DFT results

Task: estimate the DD-PBE0 on HSE06 geometries result for Ge on Al's site next to a vacancy of N in wurtzite AlN (P63mc) (charge -1, spin 1/2, about Cs symmetry, nucleus: Al with 4 N at 1.89 to 1.90 Å, 3.27 Å from the atom with the most spin, mean of 2 alike) (remark: this charge is never the stable one; the isotropic part lacks core polarization).
Answer: isotropic hyperfine parameter a for ²⁷Al 17.5 MHz and ²⁷Al anisotropic hyperfine constant b (A∥ = a + 2b) 1.17 MHz